When the band of the symmetric Si-C stretch of CH3 bonded to Si (mixed with the motion of the slab's own bonds; symmetric Si-O stretch of O bonded to two Si; one mode per cell) at the reacting site after the step O-H* + SiMe3(NMe2) → O-SiMe3* + HNMe2 on dried amorphous SiO2, with strained, exposed Si and 1.4 free OH per nm² (1.5 nm² cell) is calculated with r2SCAN+rVV10 (remark: such values missed their lab check in r2SCAN+rVV10; one small patch, and a learned potential made the glass; the product may have lower forms; less sure, as it couples to atoms that were held), the harmonic vibrational frequency is 586 cm⁻¹ and the harmonic wavenumber after deuteration (H → D) is 539 cm⁻¹. When the reaction Zr(NMe2)3* + F* + HNMe2(g) → Zr(NMe2)4* + HF(g) at a top Zr atom (originally bonded to 6 F) on β-ZrF$_{4}$ ($\bar{1}$11) surface (1.80 nm² surface cell) is calculated with rev-vdW-DF2//r2SCAN+rVV10 (remark: not checked against measurements; a state may be metastable), the reaction energy of the ligand uptake step is 1.20 eV. We ran B3LYP-D4/C-PCM on the transition state in the aqueous cleavage of the Ga-O bond of Ga(OH)2(H2O)-OZn(OH)(H2O)2 (a cluster model of an oxide of In, Ga, Zn or Sn, such as IGZO or ITO) by water (3 further explicit waters, in pure water, hydrolysis; at this point: Ga-O breaks) and found that its magnitude of the imaginary wavenumber is 69 cm⁻¹. When Zn_Al defect near the interface between amorphous Al$_{2}$O$_{3}$ and the amorphous InGaZn$_{4}$O$_{7}$ beneath it (5-coordinated site (all O) in amorphous Al$_{2}$O$_{3}$, 5.1 Å away from interface 2) is calculated with hybrid DFT (HSE06) (remark: one site in one model), the net spin magnetic moment in charge state 0 is 1 μ_B, the Zn–O bond length, the shortest bond of the Zn atom, in charge state 0 is 1.936 Å, the intrinsic atomic orbital charge, Zn atom, q = 0 is 1.57 e and the largest atomic Hirshfeld spin population, on O, charge state 0 is 0.45 μ_B. When a Zn atom (bonded to 2 C, and to 2 Cu of the surface) of intact adsorbed ZnEt2 on clean Cu(111) (adsorbed at an areal density of 0.67/nm²) is calculated with r2SCAN ΔSCF on r2SCAN+rVV10 geometries (remark: its lab check passed, but had no case like this; its calibration, in a metal, may not carry over; at best metastable, as a reacted form is lower), the Zn 2p3/2 binding energy (referenced to the Fermi level, calibrated to one measured line) is 1021.16 eV. When an O atom (neighbours Ga at 1.84 Å (which has 4 O), Ga at 1.92 Å (5 O), Ga at 2.01 Å (6 O); 2.8 Å from the defect) at an O vacancy holding one H (charge -1; as H on metal; the missing O was bonded to 3 Ga; nearest metals Ga at 1.9 Å, Ga at 2.1 Å, Ga at 2.2 Å, Ga at 3.2 Å and Ga at 3.3 Å) in indium gallium oxide (amorphous, 1 In per 5 Ga) is calculated with r2SCAN ΔSCF (remark: not checked against measurements; a learned potential made the glass; metals trap two of the electrons, and in HSE06 such forms are almost never as stable as charge +1; without the cell's charged background, about 0.2 eV higher per unit of positive charge), the O 1s core-level shift (CLS) from the mean O binding energy in the pristine film is -0.40 eV. We ran DFT (r2SCAN) on a silicon–tungsten defect pair (Si$_{\mathrm{Hf}}$–W$_{\mathrm{Hf}}$) in baddeleyite-type hafnium oxide (N↑ − N↓ equivalent to 0 μB at q = +2 and 1 μB at q = +1) (remark: such energies were too low in their lab check) and found that its vertical emission energy for radiative electron capture at charge state +2 is 1.18 eV and its vertical excitation energy from the defect level to the CBM, initial charge state +1 is 2.86 eV. We ran CCSD(T) with measured sublimation enthalpies on the reaction Ir(CH2CHCH2)3(g) → Ir(s) + 3 CH2CCH2(g) + 3/2 H2(g) and found that its reaction enthalpy ΔH at T = 298 K is 3.56 eV. We ran PBE0-D3(BJ)/SMD//B3LYP-D4 with no outer waters on the aqueous conversion of [Bi(NH3)3(H2O)5]³⁺ (distorted dodecahedral, singlet) to [Bi(NH3)3(H2O)3]³⁺ (octahedral, singlet) (balanced by liquid water) (remark: not checked against measurements) and found that its standard free energy change ΔG° at 25 °C is -9.4 kJ mol⁻¹. We ran rev-vdW-DF2 on the elementary step CH$_{3}$CH(CH$_{3}$)OH(ad) → CH$_{3}$CH(CH$_{2}$)OH(ad) + H(ad) on acac-modified Rh(111) (ligand density 1.9 nm⁻²) (1.57 nm² cell, acac: acetylacetonate) (remark: this method missed its lab check on clean surfaces' barriers; the clean surface's cell may differ in width) and found that its change in transition-state energy from the clean surface, with both energies relative to the gas is -0.14 eV. When vacancy-mediated migration of ruthenium in Mo$_{3}$Si (trimolybdenum silicide) [Pm$\bar{3}$n] (substituting for Mo, as a complex with a vacant Mo site) is calculated with DFT (r2SCAN), the ruthenium Bader net charge in the minimum-energy state is -0.48 e, the magnetic moment of Ru in the lowest-energy state is 0 μ_B, the relaxation volume in the lowest-energy state is -7.9 Å³, the d$_{min}$(Ru-Mo) in the lowest-energy configuration is 2.53 Å and the d$_{min}$(Ru-Si) in the lowest-energy configuration is 2.57 Å. When InGaZnO$_{4}$ (R3m) containing 1.4×10²¹ cm⁻³ of La_Ga defects (11.1% of Ga sites) (crystalline, separate Ga and Zn layers, periodic dopants (q = 0), undoped r2SCAN cell, w/o SOC) is calculated with TASK on r2SCAN geometries (remark: not checked against measurements), the calculated undoped host band gap is 2.672 eV and the calculated gap between occupied and unoccupied bands of the doped supercell at the sampled k-points is 2.795 eV. We ran RPBE on rescaled rev-vdW-DF2 geometries on diffusion of subsurface B toward the Si-terminated ZrSi$_{2}$(021) surface (axes c < a < b, 1.6 B atoms/nm², from its most stable site 2.58 to 5.16 Å deep to that up to 2.58 Å deep) (remark: not checked against measurements; metastable, as a structure with a displaced host atom lies lower; the saddle leads to a state with a displaced host atom) and found that its E$_{a}$ (overall, without ZPE) is 0.61 eV. We ran HSE06 on r2SCAN+rVV10 geometries on rock-salt MgO with 1 Zr for Mg and 1 Mg vacancy in 16 formula units (lowest arrangement found, stress-free, space group I4/mmm) (remark: not checked against measurements) and found that its calculated band gap is 6.50 eV. We ran hybrid DFT (HSE06) on a zirconium–vacancy defect pair (Zr$_{\mathrm{La}}$–V$_{\mathrm{O}}$) in hexagonal lanthanum oxide [P$\bar{3}$m1] (S = 1/2 center of charge 0 and roughly Cs symmetry, on the O site coordinated by 4 La at 2.39 Å on average) (remark: this charge is never the stable one) and found that its net unpaired spin on all lanthanum atoms combined is 0.50 electrons, its net unpaired spin on all oxygen atoms combined is 0.37 electrons and its net unpaired spin on all zirconium atoms combined is 0.12 electrons. When manganese substituting for aluminum in Mo$_{3}$Al [Pm$\bar{3}$n] (chemical potentials bounded by the elemental phases or spontaneous vacancy formation, competing compounds not considered) is calculated with PBEsol on r2SCAN geometries (remark: not checked against measurements), the defect formation energy of dissolved Mn, Mo-rich chemical potentials, bulk Mn reference is 0.51 eV and the defect formation energy of dissolved Mn, Al-rich chemical potentials, bulk Mn reference is 1.46 eV. We ran ωB97M-V/SMD//B3LYP-D4 with 12 explicit outer waters and a learned potential's vibrations on the aqueous conversion of [Zr(HPO4)(OH)(H2O)4]⁺ (pentagonal bipyramidal, singlet, ligand bound by 2 phosphoryl O, protonated at phosphoryl O) to [Zr(H2PO4)(OH)2(H2O)4]⁺ (capped trigonal prismatic, singlet, ligand bound by 1 phosphoryl O, protonated at phosphoryl O ×2) (balanced by liquid water; ligand, in any protonation state: phosphate) (remark: not checked against measurements; unsure by about 10 kJ/mol) and found that its standard free energy change ΔG° at 25 °C is 15.0 kJ mol⁻¹. When a reconstruction of the clean β-phase Si$_{3}$N$_{4}$ (0001) face, after HF adsorption (2.7 molecules nm⁻²) (1.50 nm² surface cell) is calculated with r2SCAN+rVV10 (remark: a rebuilt layer, which a real surface needn't reach), the vacuum potential energy step change from the unmodified surface, relative to the deep-slab potential is -0.45 eV. When CH$_{3}$ adsorbed on Ru(0001) precovered with 1.3 dmbd per nm² (1.59 nm² cell, dmbd: 2,3-dimethylbutadiene) is calculated with rev-vdW-DF2, the net QTAIM charge on the adsorbate is -0.32 e, the Δφ on adsorption is -0.15 eV and the harmonic ν$_{max}$ of the adsorbate is 2711 cm⁻¹. We ran ωB97M(2) with measured sublimation enthalpies and rev-vdW-DF2's formation energy of the solid on the reaction Ni(EtCp)2(g) + 2/3 Si3H8(g) → NiSi2(s) + EtCpH(g) + cyclo[C(CHCH3)CHCHCHCH](g) + 8/3 H2(g) (EtCpH: 1-ethylcyclopentadiene) (remark: the same calculation in ωB97M-V missed its lab check) and found that its reaction enthalpy ΔH at T = 298 K is -0.30 eV. When gaseous InCl3(PH3) (name: trichloro(phosphine)indium) is calculated with binary-encounter-Bethe (BEB) theory on G0W0 levels//ωB97X-D3(BJ) (remark: not checked against measurements), the Maxwellian electron-impact ionization rate coefficient at T$_{e}$ = 2 eV is 4.1e-16 m³/s, the Maxwellian electron-impact ionization rate coefficient at T$_{e}$ = 3 eV is 3.9e-15 m³/s, the Maxwellian electron-impact ionization rate coefficient at T$_{e}$ = 5 eV is 2.7e-14 m³/s and the Maxwellian electron-impact ionization rate coefficient at T$_{e}$ = 10 eV is 1.4e-13 m³/s. When the etch step (*Ge)GeCl3 + HF(g) → *GeH + GeCl3F(g) (HF breaking the last Ge-Ge back bond) on (111) surface of germanium with every outermost atom terminated by a single hydrogen atom (1.25 nm² surface cell) is calculated with r2SCAN+rVV10, the Ge-F distance at the transition state (a bond that the reaction forms) is 1.99 Å, the Ge-H distance at the transition state (a bond that the reaction forms) is 1.77 Å, the scissile F–H bond length in the transition structure is 1.35 Å, the TS bond distance of the Ge–Ge bond cleaved in the reaction is 2.90 Å and the lower bound for the imaginary wavenumber at the transition state is 994 cm⁻¹. We ran hybrid DFT (HSE06) on vanadium substituting for silicon in sinoite (disilicon dinitride oxide) (charge -2, spin 3/2, about C1 symmetry, nucleus: Si with 1 O at 1.64 Å and 3 N at 1.65 to 1.75 Å, 3.1 Å from the atom with the most spin) (remark: the isotropic part lacks core polarization) and found that its ²⁹Si HFC A$_{xx}$ (principal value of smallest magnitude) is -8.38 MHz, its ²⁹Si hyperfine parameter A$_{2}$ (principal values ordered by magnitude) is -8.74 MHz and its silicon-29 hyperfine interaction along the principal axis of strongest coupling is -10.3 MHz. When Pd impurity in NbC (niobium carbide) [Fm$\bar{3}$m] (chemical potentials bounded by the elemental phases or spontaneous vacancy formation, competing compounds not considered) is calculated with optB86b-vdW on r2SCAN geometries (remark: not checked against measurements; this route is in doubt), the equilibrium activation energy for diffusion by the interstitial mechanism, relative to its most stable site (Nb-rich limit) is 6.72 eV and the equilibrium activation energy for diffusion by the interstitial mechanism, relative to its most stable site (C-rich limit) is 6.60 eV. We ran r2SCAN+rVV10 on fluorinated rutile TiO$_{2}$(110) in a reconstructed form, with terminal F and bridging F, after 2.6 O nm⁻² were each exchanged for 2 F (1.15 nm² surface cell) (remark: a rebuilt layer, which a real surface needn't reach; sensitive to the slab's thickness) and found that its average Bader charge, before surface modification, on surface Ti atoms that receive 1 added F is 2.38 e, its avg. Bader partial charge, surface Ti carrying 1 added F, after modification is 2.39 e, its average length of intact back bonds to F and O before modification, for surface Ti that bonds to 1 added F is 1.955 Å and its avg. length of intact Ti–F/Ti–O back bonds, after modification, surface Ti with 1 added F is 1.941 Å. We ran hybrid DFT (HSE06) on defect complex of C_O and H near the interface of amorphous Al$_{2}$O$_{3}$ on amorphous InGaZnO$_{4}$ (in the amorphous InGaZnO$_{4}$, 6.3 Å away from interface 2) (remark: one site in one model; the defect moves or rebonds away from this site; an unsure charge correction; its depth differs with its charge; the passivant doesn't stay bonded at the defect; includes a wider rearrangement of the stack; not checked against measurements) and found that its binding energy versus interstitial H 4.7 Å into amorphous InGaZnO$_{4}$, positive if bound, p-type limit with E$_{F}$ at the a-InGaZnO$_{4}$ VBM is -0.94 eV, its binding energy (positive if bound) relative to interstitial H 4.7 Å into the amorphous InGaZnO$_{4}$, Fermi level at mid-gap of amorphous InGaZnO$_{4}$ is -0.94 eV and its energy to release H to an interstitial site 4.7 Å into amorphous InGaZnO$_{4}$, Fermi level at the CBM of amorphous InGaZnO$_{4}$ is -0.94 eV. When an ordered monolayer of the sulfonic acid C18H38O3S (R-SO3H → RSO3* + ½ H2, R = octadecyl) on clean Au(111) (coverage 3.92 molecules nm⁻², 2 per surface cell) is calculated with rev-vdW-DF2 (remark: without the herringbone reconstruction), the number of gauche defects in the chains is 0 per cell, the average number of molecule–surface bonds is 2 per molecule and the avg. bond length, adsorbate O to substrate Au is 2.30 Å. When iridium substituting for strontium in cubic perovskite strontium titanate is calculated with hybrid DFT (HSE06) (remark: a further charge may be stable), the max. stable charge state q is 5 e and the lowest stable charge state is -1 e. When an iron–lithium defect pair (Fe$_{\mathrm{Ga}}$–Li$_{\mathrm{Ga}}$) in α-gallium nitride (charge -1, spin 3, about Cs symmetry, nucleus: Ga with 4 N at 1.93 to 1.95 Å, 3.19 Å from the atom with the most spin, mean of 2 alike) is calculated with hybrid DFT (HSE06) (remark: a state with opposed spins is lower; not HSE06's ground state; the isotropic part lacks core polarization), the isotropic hf interaction constant a of ⁶⁹Ga is -11.1 MHz and the b(⁶⁹Ga) (axial hf term, A∥ = a + 2b) is 0.65 MHz. When random substitution of aluminum by zinc in Al$_{3}$Sc (scandium trialuminide) [Pm$\bar{3}$m] (8% of Al sites, equivalent to 5.8 per 100 total lattice sites) is calculated with r2SCAN on PBEsol geometries, the approximate Sc share of the projected DOS at the Fermi level is 71 %, the approximate Al share of the projected DOS at the Fermi level is 24 % and the approximate Zn share of the projected DOS at the Fermi level is 5 %. When vanadium substituting for aluminum in alpha-alumina (charge-state-specific ground-state geometry) is calculated with DFT (r2SCAN) (remark: not checked against measurements), the V$_{rel}$ (q = 0) is 4.4 Å³. When an unsupported (110) slab of rutile TiO$_{2}$ (space group P42/mnm) containing 6 cation layers (unpassivated slab, 2×1 in-plane supercell, 1 Hf in place of Ti per 38 Å², dopants in the second cation plane) is calculated with one-shot HSE06 on r2SCAN+rVV10 orbitals and geometries (remark: not checked against measurements; one-shot gaps come out too wide in this compound; the k-mesh can miss a band edge), the electron affinity χ on the dopant side is 4.63 eV, the depth of the conduction band minimum below the vacuum level of the far face is 4.35 eV and the calculated band gap (counting any surface states) is 3.95 eV.